First-principles data

At the HSE12s level, a neutral O monovacancy (site 1 of 2) in SrYO (space group P-1) (36-atom cell) shows a density of states N(E) averaged over approximately E_F ± 0.4 eV of 0.645 states/eV per atom.

At the LDA level, Zn4Cu3Ag (space group R-3m) shows a density of states N(E) averaged over approximately E_F ± 0.4 eV of 0.261 states/eV per atom and an alloy formation enthalpy from the Fd-3m parent compounds ZnAg and ZnCu of 23.92 meV per atom.

At the r2SCAN+SOC level, a neutral Zn-on-Al antisite (site 2 of 2) in WZnAl2 (space group I-4m2) (36-atom cell) shows a density of states N(E) averaged over approximately E_F ± 0.4 eV of 0.202 states/eV per atom.

At the LDA (VWN) level, Cu-site Au in CaMgCu (space group P4/nmm) (25% Au) shows a density of states N(E) averaged over approximately E_F ± 0.4 eV of 0.569 states/eV per atom.

According to HSE06, Cr-site Lu (3-fold site) in Cr23C6 (space group Fm-3m) (1 in 23) has a density of states N(E) averaged over approximately E_F ± 0.4 eV of 0.404 states/eV per atom.

At the PBEsol level, Mg5Rh4Ga2 (space group P-1) shows a density of states N(E) averaged over approximately E_F ± 0.4 eV of 0.273 states/eV per atom, a G_H of 42.93 GPa, an E_Hill of 113.7 GPa, a VRH Poisson's ratio of 0.324, a polycrystalline longitudinal sound velocity of 5.092 km s⁻¹ and a shear sound speed (polycrystalline) of 2.598 km s⁻¹.

According to LDA, a substitutional Ag atom in Ru (4.17% Ag) has a density of states N(E) averaged over approximately E_F ± 0.4 eV of 0.881 states/eV per atom.

According to r2SCAN, Hf substituting for Ti (site 2 of 3) in Ta4Ti3C7 (space group R3m) (11.1% Hf) has a density of states N(E) averaged over approximately E_F ± 0.4 eV of 0.270 states/eV per atom.

At the HSE12s level, Ba3LaTa2O9 (space group P-3m1) shows a density of states N(E) averaged over approximately E_F ± 0.4 eV of 0.192 states/eV per atom.

At the r2SCAN level, Ge-site As in ScGe (space group C2/c) (1 in 14) shows a density of states N(E) averaged over approximately E_F ± 0.4 eV of 0.457 states/eV per atom.

At the r2SCAN level, Cu3AgIn3Sn (space group Pmm2) (remark: doubtful) shows a density of states N(E) averaged over approximately E_F ± 0.4 eV of 0.277 states/eV per atom.

At the r2SCAN+SOC level, Ta-site Sc (site 1 of 2) in Ta2TiSiC4 (space group P3m1) (1 in 8) shows a density of states N(E) averaged over approximately E_F ± 0.4 eV of 0.264 states/eV per atom.

According to PBEsol, Ta-site Nb in TaIrCoAl (space group P4mm) (1 in 8) has a density of states N(E) averaged over approximately E_F ± 0.4 eV of 0.634 states/eV per atom.

According to r2SCAN+SOC, N-site C in Sr2RhAuN (space group P4/mmm) (1 in 6) has a density of states N(E) averaged over approximately E_F ± 0.4 eV of 0.369 states/eV per atom.

At the r2SCAN level, N-site Se (site 3 of 4) in Hf3Ti3C2N4 (space group P4mm) (1 in 16) shows a density of states N(E) averaged over approximately E_F ± 0.4 eV of 0.249 states/eV per atom.

According to BEEF-vdW, Bi-site Ag in anti-ThCr2Si2-type La2BiO2 (1 in 5) has a density of states N(E) averaged over approximately E_F ± 0.4 eV of 0.206 states/eV per atom.